PBEsol on rescaled r2SCAN geometries gives a free-standing 0.69 nm thick (100) film of NbAs (I41md) (4 atomic layers, with 2.4 Cl atoms/nm² adsorbed in an ordered layer on the top face, 300 K, current along [001]) (remark: not checked against measurements; a slightly lower magnetic state may exist) a conductance per unit width in the ballistic limit of 1.53 G₀/nm, a G$_{ballistic}$/A of 0.172 ×10¹⁵ S/m², a Sharvin conductance per unit area relative to the bulk value of 7.76 and a ratio of electrical conductivity to that of the bulk for a common constant relaxation time of 5.39.
PBEsol on rescaled r2SCAN geometries gives a freestanding (110) thin film (t = 0.71 nm) of Al$_3$Zr (I4/mmm) (D0₂₃-type film of 5 atomic planes, Al termination on both sides, T = 300 K, I ∥ [1$\bar{1}$$\bar{1}$]) (remark: not checked against measurements) a Sharvin conductance per width G$_{Sh}$/W at a Fermi-level offset of -0.2 eV of 4.99 G₀/nm, a Sharvin conductance per width G$_{Sh}$/W at a Fermi-level offset of -0.1 eV of 5.05 G₀/nm, a Sharvin conductance per width G$_{Sh}$/W at a Fermi-level offset of +0.1 eV of 4.01 G₀/nm and a Sharvin conductance per width G$_{Sh}$/W at a Fermi-level offset of +0.2 eV of 3.39 G₀/nm.